We ran transition-state theory on optB88-vdW//r2SCAN+rVV10 on the reaction [C2F3O2]* + Ru(tmm)(CO)3 → [C2F3O2]Ru(tmm)(CO)2* + CO (Ru(tmm)(CO)3 = tricarbonyl(trimethylenemethane)ruthenium) at a full inhibitor layer of CF3COOH (bound by CF3COOH + NH2* → C2O2F3* + NH3; 3.4 per nm²), less one molecule per cell, on amorphous Si3N4 with surface densities of 4.3 NH2 and 4.3 NH per nm² (1.16 nm² cell, gas at 10 Pa) (remark: not checked against measurements; an unconfirmed saddle; its edge-sharing tetrahedra may be unusually reactive; one patch of a glass that a learned potential made; the slab has a lower form; with estimated vibrations) and found that its log10 of the rate constant from the adsorbed state in s⁻¹ at 250 °C is -3.7.
We ran transition-state theory on HSE06-D3(BJ)//r2SCAN+rVV10 on the reaction O-[C4H12NSi]* + AlMe3 → O-AlMe2* + [C4H12NSi]Me (AlMe3 = trimethylaluminium) at a full inhibitor layer of bis(dimethylamino)dimethylsilane (bound by SiMe2(NMe2)2 + H* → SiC4H12N* + C2H7N; 2.1 per nm²) on amorphous SiO2 with 4.1 OH per 100 Å² of surface (1.45 nm² cell, gas at 10 Pa) (remark: not checked against measurements; one patch of a glass that a learned potential made; the slab has a lower form; with estimated vibrations) and found that its log10 of the rate constant from the adsorbed state in s⁻¹ at 250 °C is -6.0.
We ran transition-state theory on rev-vdW-DF2//r2SCAN+rVV10 on the reaction [C2H5S]* + HfCp(NMe2)3 → NMe2* + [C2H5S]Hf(C5H5)(NMe2)2 (HfCp(NMe2)3 = (cyclopentadienyl)tris(dimethylamido)hafnium) at a full inhibitor layer of ethanethiol (bound by EtSH → C2H5S* + ½ H2; 6.3 per nm²), less one molecule per cell, on clean Ru(0001) surface (1.57 nm² cell, gas at 10 Pa) (remark: not checked against measurements; from a constrained structure, not a true saddle; with estimated vibrations) and found that its log10 of the rate constant from the adsorbed state in s⁻¹ at 250 °C is -34.6.
When the reaction [C6H5N]H* + AlMe2(OiPr) → [C6H5N]AlMe(OiPr)* + CH4 (AlMe2(OiPr) = isopropoxodimethylaluminium) at a full inhibitor layer of aniline (bound by aniline + OH* → C6H6N* + H2O; 4.5 per nm²), less one molecule per cell, on amorphous Al2O3 with 7.2 OH per 100 Å² of surface (1.11 nm² cell, gas at 10 Pa) is calculated with transition-state theory on HSE06-D3(BJ)//r2SCAN+rVV10 (remark: not checked against measurements; one patch of a glass that a learned potential made; the slab has a lower form; with estimated vibrations), the log10 of the rate constant from the adsorbed state in s⁻¹ at 250 °C is 3.1.